Calculated properties

When a lone Ti ad-atom on Ag(111) is calculated with r²SCAN+rVV10, the adatom–Ag bond length (shortest) at the lowest-barrier diffusion transition state is 2.67 Å, the height above the topmost atom of the clean surface at the saddle point of the lowest-barrier hop is 2.06 Å, the q$_{Bader}$ at the saddle point of the easiest hop is 0.83 e and the absolute Hirshfeld spin moment of the adatom at the saddle point of the easiest hop is 2.41 μB.